{"compound": "LaNiSi2", "space_group": "Cmcm", "system": "(101) slab, no spin", "method": "r²SCAN", "work function [eV]": 3.84}
{"compound": "YSi2 (yttrium disilicide)", "space_group": "Cmcm", "system": "(111) slab", "method": "r²SCAN", "work function [eV]": 3.71, "experiment": "YSi2 (phase not stated): work function = 3 eV"}
{"compound": "fluorite-type PtAl2", "space_group": "Fm-3m", "system": "(110) surface", "method": "r²SCAN", "work function [eV]": 4.58}
{"compound": "Hf3Ge", "space_group": "P42/n", "system": "(211) slab", "method": "r²SCAN", "work function [eV]": 4.16}
{"compound": "B2 LaTl", "system": "(211) slab", "method": "r²SCAN", "work function [eV]": 2.96}
{"compound": "YbAgS2", "space_group": "I41/amd", "system": "(100) surface", "method": "r2SCAN+rVV10", "work function [eV]": 4.94}
{"compound": "Mg2NiGe2", "space_group": "C2/m", "system": "(10-1) slab, no spin", "method": "r²SCAN", "work function [eV]": 3.98}
{"compound": "La2Cu2In", "space_group": "P4/mbm", "system": "(201) slab", "method": "r²SCAN", "work function [eV]": 3.20}
{"compound": "CsCl-type IrGa", "space_group": "Pm-3m", "system": "(211) surface", "method": "r²SCAN", "work function [eV]": 4.89}
{"compound": "Pd2Te", "space_group": "Pnma", "system": "(210) slab", "method": "r2SCAN+rVV10", "work function [eV]": 4.76}
{"compound": "Tc5Si3", "space_group": "I4/mcm", "system": "(100) slab", "method": "GGA-PBEsol", "work function [eV]": 4.58}
{"compound": "Ti3Nb2Mo", "space_group": "P21/m", "system": "(013) slab", "method": "r²SCAN", "work function [eV]": 4.48}
{"compound": "Sc3CoC4", "space_group": "Immm", "system": "(001) slab", "method": "r²SCAN", "work function [eV]": 1.99}
{"compound": "Th2Al3Si4", "space_group": "Cmce", "system": "(001) surface", "method": "r²SCAN", "work function [eV]": 3.85}
{"compound": "UAs2 (uranium diarsenide)", "space_group": "P4/nmm", "system": "(001) slab", "method": "r2SCAN+rVV10", "work function [eV]": 4.97}
{"compound": "YCu4Si2", "space_group": "Cmmm", "system": "(131) slab", "method": "r²SCAN", "work function [eV]": 4.49}
{"compound": "MgZrBi", "space_group": "P4/nmm", "system": "(001) slab", "method": "r²SCAN", "work function [eV]": 3.81}
{"compound": "Y2PtGe", "space_group": "P21/m", "system": "(100) slab", "method": "r²SCAN", "work function [eV]": 3.04}
{"compound": "SrAg2Sn2", "space_group": "I4/mmm", "system": "(112) slab", "method": "r²SCAN", "work function [eV]": 4.14}
{"compound": "A15 Mo3Sn", "space_group": "Pm-3n", "system": "(100) slab", "method": "r2SCAN+rVV10", "work function [eV]": 4.34}
{"compound": "Ca3Ga2Si2", "space_group": "Immm", "system": "(001) slab", "method": "r²SCAN", "work function [eV]": 2.15}
{"compound": "Co14Au", "space_group": "P42/mnm", "system": "(101) slab", "method": "r²SCAN", "work function [eV]": 4.61}
{"compound": "Ac7Rh5", "space_group": "C2/m", "system": "(20-3) slab", "method": "r²SCAN", "work function [eV]": 2.56}
{"compound": "YPd2Si2", "space_group": "I4/mmm", "system": "(112) slab", "method": "r²SCAN", "work function [eV]": 4.34}